Calculations on a slab model of the tetragonal HfO2 (112) surface (P42/nmc, free-standing, 4 cation layers) (Miller indices referred to a 3.6 × 3.6 × 5.2 Å cell, clean surface) with LDA on r2SCAN+rVV10 geometries (remark: not checked against measurements) yield a total energy of the corresponding bulk phase relative to the bulk m-phase (P21/c) of 114.6 meV per cation. With rev-vdW-DF2//r2SCAN+rVV10, we obtain for the reaction Hf(NMe2)4 → Hf(NMe2)3* + NMe2* (Hf(NMe2)4 = tetrakis(dimethylamido)hafnium) at a full inhibitor layer of isopropanol (bound by iPrOH → C3H7O* + ½ H2; 4.0 per nm²) on W (110), bare (1.48 nm² surface unit cell) (remark: not checked against measurements) a ΔE_r for forming the adsorbed products from the non-interacting reactants of 1.70 eV. With PBEsol, we obtain for MgO:Be (rock salt, 2 Be_Mg in 16 f.u.) (one quasi-random cell, (111) film at +1% biaxial strain, space group P1, pseudocubic axes a ≤ b ≤ c, single domain at 0 K and fixed strain) (remark: not checked against measurements; r2SCAN+rVV10 misses the rise in permittivity seen in real (Be,Mg)O films) a large-signal ε_r (E ⊥ film plane, ±1 MV/cm) of 10.4, an induced polarization along the film normal at E = 1 MV/cm of 0.83 μC/cm2 and an energy density ∫E dP on charging to 1 MV/cm along the surface normal of 0.42 J/cm³. With rev-vdW-DF2, we obtain for Mo atom occupying the B lattice site of a freestanding h-BN single layer (remark: depends on the cell's size; not checked against measurements) an energy of formation of the charge-neutral defect, using elemental bcc Mo and α-phase B as references of 7.02 eV. Calculations on the H2SO4-aided reaction of Si(NHSiH3)3-NH2 (SiN cluster model) with liquid water to break the Si-N bond (reactants plus 3 explicit H2O, preformed etchant complex conc. 1 M, associative mechanism) with ωB97M-V/C-PCM//B3LYP-D4 (remark: this method missed its lab check) yield a free energy of the pre-reaction complex with respect to the isolated reactants at 25 °C of -32.1 kJ/mol, a ΔG‡(TS1) vs. separated reactants (Si–O formation, 25 °C) of 8.7 kJ/mol, a G(first intermediate, adduct) − G(separated reactants) at 25 °C of -2.1 kJ/mol, a G(TS2) − G(separated reactants) for H transfer at 25 °C of 7.8 kJ/mol, a free energy of intermediate 2 (an adduct) with respect to the isolated reactants at 25 °C of 3.3 kJ/mol and an Int3 adduct free energy vs. free reactants (25 °C) of -47.9 kJ/mol. Calculations on HfCl4 adsorbed on a full inhibitor layer of aniline (bound by aniline + OH* → C6H6N* + H2O; 2.7 per nm²) on OH-terminated amorphous TiO2 (4.1 OH nm⁻²) (1.46 nm² periodic slab, gas held at 10 Pa) with transition-state theory on r2SCAN+rVV10 (remark: not checked against measurements; one patch of a glass that a learned potential made; with estimated vibrations) yield a log10 θ_eq of the intact molecule at 250 °C, neglecting reactions of 0.0. With PBEsol + Landauer transport, we obtain for the Σ17 (334)[1-10] symmetric tilt grain boundary in CsCl-type RhAl (remark: the same calculation in r2SCAN missed its lab check on pure metals' clean boundaries; a lower structure may exist) an area-specific resistance of 2.92 fΩ m², a mean electron reflectance of 55.7 % and a specific Landauer conductance (per unit area) of 0.1906 ×10¹⁵ S/m². Calculations on the reaction Zr(HCOO)* + 3 F* → Zr vacancy + ZrF3(HCOO)(g) at a top Zr atom (originally bonded to 6 F) on β-ZrF4(100) surface (surface unit cell of 1.54 nm²) with r2SCAN+rVV10 (remark: not checked against measurements) yield an energy cost of releasing the etch product from the surface into the gas phase of 4.17 eV. With r2SCAN with semicore states, we obtain for a Ga atom (bonded to 5 O at 1.84 to 2.08 Å) in a-InGaZnO (In:Ga:Zn = 4:2:3) (defect-free quenched configuration #1) (remark: such values missed their lab check; a learned potential made the glass; the sign means little, as η is near 1) a ⁷¹Ga C_Q of -20.4 MHz. With r2SCAN+rVV10, we obtain for a free-standing (100) film of 5 cation layers cut from body-centred tetragonal (P42/mnm) GaN (Miller indices referred to a 5.5 × 5.5 × 3.2 Å cell, clean surface) (remark: not checked against measurements; the k-mesh can miss a band edge) an average bulk-based EA of the two surfaces of 3.66 eV. Calculations on the gas-phase formation of Al(C2H5)(CH3)Cl and Al(C2H5)2(CH3) from Al(CH3)2Cl and Al(C2H5)3 via ligand exchange with PW6B95-D3(BJ)//ωB97X-D3(BJ) (remark: not checked against measurements) yield a molar reaction enthalpy Δ_rH at T = 298 K of -1.2 kJ/mol. With PBEsol, we obtain for adsorbed C* on the (110) facet of Mo (space group Im-3m) (surface: vicinal (5 4 -1), unreconstructed, step direction: [1-11], terrace width: 11.5 Å, coverage: 1 C per 8.1 Å of step, site: terrace center, Mo neighbors: 4 (terrace)) a height h above the ideal (unrelaxed) terrace of 0.35 Å and a closest C-Mo contact of 1.97 Å.